Calculated properties

[DFT-PBEsol] ZrNb5 intermetallic in Cmmm: K0 = 160 GPa
[mBEEF] NaBi2TaO6 (sodium bismuth tantalum oxide) in R3, (10-10) in-plane biaxial strain of +1.5%: theoretical band-gap energy = 3.46 eV
[DFT-PBEsol] BaZn2GaGe (barium zinc gallium germanide) in I-4m2: elastic constant C33 = 86.63 GPa, elastic constant C44 = 35.27 GPa, polarization-averaged intraband plasma energy = 5.294 eV, in-plane Drude plasma frequency = 5.941 eV, free-carrier plasma energy in the c direction = 3.670 eV, direction-averaged resistivity scaling figure of merit (ρ0λ) = 13.57 10⁻¹⁶ Ω m²
[RPA@r²SCAN] NaLi2N9 (sodium lithium nitride) in C2/m: alloy formation enthalpy from the C2/m parent compounds LiN3 and NaN3 = 8.424 meV per atom